Crystal  Symmetry  Theory  Result
monoclinic copper tin lead telluride Cu4SnPbTe6  Cm  r2SCAN  mean Sn–neighbor distance (4 nearest neighbors) 2.828 Å; mean Pb–neighbor distance (4 nearest neighbors) 2.958 Å
monoclinic Si6CSn5  C2  r2SCAN  mean Sn–neighbor distance (4 nearest neighbors) 2.603 Å
monoclinic tin silicide SnSi3  Cm  r2SCAN  mean Sn–neighbor distance (4 nearest neighbors) 2.578 Å
triclinic Al2SnSi3O11  P1  rVV10  mean Sn–neighbor distance (4 nearest neighbors) 1.964 Å
monoclinic Be2SnGeP2As2  C2  HSE06  mean Sn–neighbor distance (4 nearest neighbors) 2.538 Å; mean Ge–neighbor distance (4 nearest neighbors) 2.398 Å
triclinic Al2Sn3SiO11  P1  rVV10  mean Sn–neighbor distance (4 nearest neighbors) 1.981 Å
SnPbGe7Si  Cm  r2SCAN  mean Sn–neighbor distance (4 nearest neighbors) 2.619 Å; mean Pb–neighbor distance (4 nearest neighbors) 2.678 Å
Sr4SnSi2GeO12  P1  r2SCAN  mean Sn–neighbor distance (4 nearest neighbors) 1.982 Å
orthorhombic SnGe3C4  Amm2  r2SCAN  mean Sn–neighbor distance (4 nearest neighbors) 2.131 Å